Q: What does SCAN give for a sheet of W2SSe3 (+0.5% biaxial strain in its plane)?
A: The E(ε) − E(0) is 0.767 meV per atom and the average in-plane stress σ2D (+ tensile, − compressive) is 0.855 N/m.

Q: What does r2SCAN give for Yb2SO (P4/mmm) (+2% biaxial strain in the (001) plane)?
A: The E(ε) − E(0) is 9.448 meV per atom and the average in-plane normal stress (+ tensile, − compressive) is 4.049 GPa.

Q: What does SevenNet-0 (machine-learned potential) give for tetragonal perovskite BaTiO3 (-3% uniaxial strain along [001], other dimensions held)?
A: The E(ε) − E(0) is 3.343 meV per atom and the uniaxial stress (tension positive) is -2.761 GPa.

Task: estimate the PBE result for tetragonal PbTiO3 (P4mm) (-1% biaxial strain in the (001) plane).
Answer: E(ε) − E(0) 1.439 meV per atom and average in-plane normal stress (+ tensile, − compressive) -1.660 GPa

Q: What does EAM (force field) give for hcp Co (P63/mmc) (+3.6% biaxial strain in the (0001) plane)?
A: The E(ε) − E(0) is 28.50 meV per atom and the average in-plane normal stress (+ tensile, − compressive) is 10.34 GPa.

Task: estimate the PET-OMat-S (machine-learned potential) result for InGa2P3 (P3m1) (-1% uniaxial strain along [0001]).
Answer: E(ε) − E(0) 0.902 meV per atom and uniaxial stress (tension positive) -1.281 GPa

Task: estimate the PBE result for spinel ZnCr2O4 (+2.4% biaxial strain in the (001) plane) (remark: not the ground state; doubtful: it includes the strain energy of another functional's geometry).
Answer: E(ε) − E(0) -0.836 meV per atom

Q: What does PET-MAD-S 1.6 (machine-learned potential) give for Hf2Ti3C5 (R-3m) (+0.5% biaxial strain in the (0001) plane)?
A: The E(ε) − E(0) is 0.908 meV per atom and the average in-plane normal stress (+ tensile, − compressive) is 2.601 GPa.

Task: estimate the r2SCAN result for rhombohedral Sb (R-3m) (-1% biaxial strain in the (0001) plane).
Answer: E(ε) − E(0) 1.885 meV per atom and average in-plane normal stress (+ tensile, − compressive) -0.990 GPa

Q: What does PET-MAD-S 1.6+D3(BJ) (machine-learned potential) give for antifluorite Mg2C (-3.6% uniaxial strain along [001], other dimensions held)?
A: The E(ε) − E(0) is 16.23 meV per atom and the uniaxial stress (tension positive) is -11.41 GPa.

Q: What does PET-OMAD-S (machine-learned potential) give for CaAl2Ge2 (P-3m1) (+1.6% uniaxial strain along [0001], other dimensions held)?
A: The E(ε) − E(0) is 1.601 meV per atom and the uniaxial stress (tension positive) is 1.485 GPa.

Task: estimate the PET-MAD-S 1.6 (machine-learned potential) result for Ti4CN (I-4m2) (-1% uniaxial strain along [100]).
Answer: E(ε) − E(0) 1.467 meV per atom and uniaxial stress (tension positive) -3.527 GPa

Q: What does MACE-MPA-0 (machine-learned potential) give for a sheet of Sn2Pt2S4Te3Se (+4.5% uniaxial strain along a shortest lattice vector)?
A: The E(ε) − E(0) is 13.78 meV per atom and the uniaxial stress (tension positive) is 2.345 N/m.

Task: estimate the PET-OMat-S (machine-learned potential) result for ordered In0.5Ga0.25Al0.25As0.5P0.5 (Pmm2) (+3% shear strain between [100] and [010]).
Answer: E(ε) − E(0) 1.634 meV per atom and τ 0.685 GPa

Task: estimate the PBE+D3(BJ) result for Sn4S7Se (Pm) (+3% uniaxial strain along [100], other dimensions held).
Answer: E(ε) − E(0) 7.271 meV per atom and uniaxial stress (tension positive) 3.348 GPa

Task: estimate the PET-OMAD-S (machine-learned potential) result for W3MoO12 (I4mm) (-2.4% uniaxial strain along [110]).
Answer: E(ε) − E(0) 5.060 meV per atom and uniaxial stress (tension positive) -4.825 GPa

Task: estimate the r²SCAN+D3(BJ) result for ZnSn3O4 (I4mm) (-2% uniaxial strain along [001]).
Answer: E(ε) − E(0) 0.830 meV per atom and uniaxial stress (tension positive) -0.822 GPa

Q: What does PET-OMAD-S (machine-learned potential) give for ordered CdS0.25Se0.25Te0.5 (Pm) (-2.4% biaxial strain in the (001) plane)?
A: The E(ε) − E(0) is 7.040 meV per atom and the average in-plane normal stress (+ tensile, − compressive) is -1.544 GPa.

Task: estimate the GFN1-xTB (tight binding) result for Ga2AlP3 (I-4m2) (+2% biaxial strain in the (110) plane).
Answer: E(ε) − E(0) 5.541 meV per atom and average in-plane normal stress (+ tensile, − compressive) 1.964 GPa

Q: What does PW91 give for KAsO2 (Pbcm) (-1% biaxial strain in the (100) plane)?
A: The E(ε) − E(0) is 1.037 meV per atom and the average in-plane normal stress (+ tensile, − compressive) is -0.869 GPa.

Q: What does PET-OMAD-S (machine-learned potential) give for Pd5PtGe3 (Amm2) (+1.5% biaxial strain in the (001) plane)?
A: The E(ε) − E(0) is 2.943 meV per atom and the average in-plane normal stress (+ tensile, − compressive) is 2.154 GPa.

Task: estimate the MACE-MPA-0 (machine-learned potential) result for Mn2ZnS3 (Immm) (+4.5% uniaxial strain along [001]) (remark: not the ground state).
Answer: E(ε) − E(0) 8.188 meV per atom and uniaxial stress (tension positive) 3.332 GPa

Task: estimate the CHGNet 0.3.0 (machine-learned potential) result for Hf3WO8 (Pmmm) (+1% biaxial strain in the (001) plane).
Answer: E(ε) − E(0) 1.869 meV per atom and average in-plane normal stress (+ tensile, − compressive) 2.869 GPa

Q: What does PBEsol give for ordered In0.5Ga0.5P0.75As0.25 (R3m) (-3% uniaxial strain along [0001])?
A: The E(ε) − E(0) is 8.566 meV per atom and the uniaxial stress (tension positive) is -3.806 GPa.

Q: What does PBEsol give for Pb7SnS4Se4 (Cmmm) (-1.5% biaxial strain in the (100) plane, other dimensions held)?
A: The E(ε) − E(0) is 5.384 meV per atom and the average in-plane normal stress (+ tensile, − compressive) is -2.154 GPa.

Q: What does GFN1-xTB (tight binding) give for ordered Ga0.5Al0.5P (Cm) (+2.4% uniaxial strain along [010])?
A: The E(ε) − E(0) is 3.847 meV per atom and the uniaxial stress (tension positive) is 2.312 GPa.

Task: estimate the revPBE result for CaF2 (Fm-3m) (+6.75% shear strain between [001] and [110]).
Answer: E(ε) − E(0) 4.975 meV per atom and τ 1.611 GPa

Task: estimate the rigid-ion Morse (force field) result for Zr3TiO8 (I-42m) (-1.5% biaxial strain in the (001) plane).
Answer: E(ε) − E(0) 10.16 meV per atom and average in-plane normal stress (+ tensile, − compressive) -9.953 GPa

Task: estimate the PET-MAD-S 1.6+D3(BJ) (machine-learned potential) result for Zn3S2Se (C222) (-1.2% uniaxial strain along [010]).
Answer: E(ε) − E(0) 0.831 meV per atom and uniaxial stress (tension positive) -1.215 GPa

Q: What does r2SCAN give for HfGe4SiN8 (R3m) (+0.8% biaxial strain in the (10-10) plane)?
A: The E(ε) − E(0) is 1.716 meV per atom and the average in-plane normal stress (+ tensile, − compressive) is 3.683 GPa.

Task: estimate the PET-MAD-S 1.6 (machine-learned potential) result for ordered Ta0.4Nb0.6N (Cm) (+1% biaxial strain in the (001) plane).
Answer: E(ε) − E(0) 4.005 meV per atom and average in-plane normal stress (+ tensile, − compressive) 5.974 GPa

Task: estimate the MACE-MPA-0 (machine-learned potential) result for Fe2Pt3Ni3 (P4mm) (-1.5% biaxial strain in the (001) plane).
Answer: E(ε) − E(0) 5.550 meV per atom and average in-plane normal stress (+ tensile, − compressive) -4.578 GPa